Calculated properties

With HSE06 ΔSCF on r2SCAN geometries, we obtain for a sulfur–silver defect pair (S_O–Ag_Zn) in ZnO (charge -1, atom: S with 3 Zn at 2.22 to 2.23 Å and 1 Ag at 2.45 Å, part of the defect) (remark: such values missed their lab check, which had only other elements) a core-level S 2p binding-energy shift (relative to S on O's site at charge 0) of -0.71 eV.